AuAgI2 (space group C2/m) was studied in GGA-PBEsol (remark: doubtful), where its hole mass (harmonic mean over directions) equals 0.562 m_e.